{"formula": "copper dialuminide (CuAl2)", "sg": "I4/mcm", "case": "randomly placed interstitial B atoms, 2.9 per 100 lattice sites", "xc": "GGA-PBEsol", "remark": "the interstitials may not be on their most stable site", "typical B–B nearest-neighbor distance [Å]": 4.36, "typical nearest-neighbor distance from B to Cu [Å]": 2.31, "typical nearest-neighbor distance from B to Al [Å]": 2.08, "typical Cu–Cu nearest-neighbor distance [Å]": 2.42, "typical nearest-neighbor distance from Cu to Al [Å]": 2.52, "typical Al–Al nearest-neighbor distance [Å]": 2.71}